First-principles data

## the reaction Ru(dmbd)(CO)3* + O* → Ru(dmbd)(CO)2* + CO2* on Ru(0001), dmbd: 2,3-dimethylbutadiene
harmonic transition-state theory on optB88-vdW//rev-vdW-DF2 results
remark: the same calculation in rev-vdW-DF2 missed its lab check on barriers; only an estimate, as no saddle converged
log10(k_rev/s⁻¹) at 300 °C, per site at unit coverages: 6.6

## reaction MoH((CH3)3CN)2Cl* + H* → Mo((CH3)3CN)2Cl* + H2* on Mo(110)
harmonic transition-state theory on rev-vdW-DF2 results
remark: this method missed its lab check on barriers; probably too high; only an estimate, as no saddle converged; further bonds break past the saddle
log10(k_rev/s⁻¹) at 300 °C, per site at unit coverages: 12.8

## the reaction cyclo[CH(SiI)CHCHCHCH]* → (Cp)* + SiI* on Si-terminated tetragonal MoSi2(112)
harmonic transition-state theory on r2SCAN+rVV10//rev-vdW-DF2 results
remark: the same calculation in rev-vdW-DF2 missed its lab check on barriers; the surface itself rearranges; a lower minimum than the products' lies just after the saddle
log10(k_rev/s⁻¹) at 300 °C, per site at unit coverages: 8.4